Computed values

Q: What does HSE give for a (10-1)-oriented surface of Pb2O3 (lead sesquioxide) [No. 14] (top layer O, then O and O, from the bulk band edges)?
A: The E_vac − E_CBM is 4.51 eV.

Q: What does r2SCAN with HSE06 band edges give for a nitrogen substitutional on oxygen (N(O)) in GeAt4O12 [No. 2] (atomic position 2i: 0.19, 0.04, 0.19) (remark: further charges may be stable)?
A: The ZPL energy for electron capture by the 0 charge state is 2.11 eV, the reorganization energy for electron capture by the q = 0 defect is 1.13 eV, the mean phonon energy ħω for electron capture at q = 0 is 47 meV, the lower limit of the Huang-Rhys parameter for electron capture at q = 0 is 24.0, the classical barrier for electron capture by multiphonon emission at a center of charge 0 is 0.21 eV and the PL band maximum ħω_max for radiative capture of a CBM electron in charge state 0 is 0.98 eV.

Task: estimate the r2SCAN with HSE06 band edges result for a phosphorus substitutional on arsenic (P(As)) in Co5Ta4As5 [No. 82] (8g site at (0.09, 0.21, 0.75), under growth conditions most favorable to the defect).
Answer: formation energy at the VBM for charge state +2 -0.30 eV, formation energy at the VBM for charge state +1 -0.16 eV and formation energy at the VBM for charge state 0 0.58 eV

Q: What does r²SCAN give for pyrochlore lutetium titanate(110) (top layer a half layer of LuTi, then 2 O)?
A: The energy of occupied surface states above the valence band maximum is 0.17 eV and the half the trace of the surface stress tensor (tensile positive) is 2.0 N/m.

Q: What does HSE give for a magnesium substitutional on gallium (Mg(Ga)) in Ga2InSb3 [No. 9] (Wyckoff position 4a (0.5, 0.25, 1.0))?
A: The acceptor level (0/-) above E_v is 0.01 eV and the acceptor level (0/-) below E_c is 0.63 eV.

Q: What does r2SCAN+rVV10 with HSE06 band edges give for a phosphorus substitutional on silicon (P(Si)) in GaAgSiSe4 [No. 82]?
A: The donor level (+/0) above E_v is 1.58 eV, the donor level (+/0) below E_c is 1.06 eV, the acceptor level (0/-) above E_v is 1.78 eV and the acceptor level (0/-) below E_c is 0.86 eV.

Q: What does HSE give for an interstitial hydrogen atom (H(i)) in Pb6B10O21 [No. 2]?
A: The transition level (+/-) above E_v is 2.96 eV and the transition level (+/-) below E_c is 1.40 eV.

Task: estimate the HSE result for pseudobrookite TiGa2O5(011) (top layer a half layer of O, then GaTiO, from the bulk band edges).
Answer: IP 8.03 eV

Q: What does HSE give for P on C's site next to a vacancy of Si in 4H-SiC [P63mc] (remark: P_C–v_Si can rearrange into a lower defect)?
A: The triple acceptor level (2-/3-) above E_v is 2.77 eV and the triple acceptor level (2-/3-) below E_c is 0.37 eV.

Q: What does HSE give for α-cadmium diphosphide(110) (top layer Cd, then CdP2, from the bulk band edges)?
A: The E_vac − E_CBM is 3.04 eV.

Task: estimate the r²SCAN result for Ga8CoY2(001) [No. 123] (top layer 2 Ga, then YGa).
Answer: E_vac − E_F 4.33 eV

Q: What does r²SCAN give for AuCu4Tb(100) [No. 216] (top layer Tb, then 2 Cu and, on the other side, top layer 2 Cu, then Au)?
A: The average surface formation energy is 1.63 J m-2 and the mean surface stress (f_xx + f_yy)/2 (tension positive) is 1.7 N/m.